DFT results

- In₆Ga₂Bi [C2/m], (100) surface, d_slab = 9.6 Å: r²SCAN (remark: doubtful: it includes the strain energy of another functional's geometry) surface energy γ 0.3 J m⁻²
- ScZr₄N₄ [I4/m], P_N center, 1 out of 16: HSE06 substitutional energy 2.5 eV
- ScAgF₄ [P2₁/c], (010) surface, d_slab = 7.8 Å: HISS (remark: doubtful: it includes the strain energy of another functional's geometry) surface energy γ 0.5 J m⁻²
- ScRu₄Sn₆ [I-42m], (001) surface, d_slab = 14.6 Å: PBEsol surface energy γ 1.6 J m⁻²
- W₂ReS₃Se₃ [Cm]: rVV10 heat of formation -0.5 eV per atom
- MnFe₈ [I4/mmm], (110) surface, d_slab = 11.8 Å: WC density of states within about 0.2 eV of the Fermi energy 1.130 states/eV per atom, spin polarisation of the electronic states near the Fermi level 26.30 %, maximum spin magnetic moment on a single atom 2.357 μB
- NiV₂Se₄ [C2/m], (010) surface, d_slab = 5.0 Å: r²SCAN surface energy γ 0.5 J m⁻²
- Ca3Ta3WN7Cl [R3m], far pair: PBEsol (remark: doubtful: the cells may differ in a second way, such as a distortion that only some of them made, so their differences needn't come from the stated change) energy of the pair relative to the two isolated defects 0.035 eV
- IrIn [C2/m], (100) surface, d_slab = 6.5 Å: PBEsol (remark: doubtful: the cells may differ in a second way, such as a distortion that only some of them made, so their differences needn't come from the stated change) surface energy γ 1.1 J m⁻²
- La2Au3Zn6 [P31m], neutral La vacancy, 33-atom cell: r²SCAN average nearest-neighbor outward relaxation at the defect site -0.046 Å, maximum displacement of a host atom from its unrelaxed position 0.216 Å
- MgS [P4₂/mnm]: PET-OMat-S (machine-learned potential) heat of formation -1.4 eV per atom [experiment: MgS (rock salt, Fm-3m): formation enthalpy -346 kJ/mol]
- TaWN₂ [P3m1]: r²SCAN heat of formation -0.5 eV per atom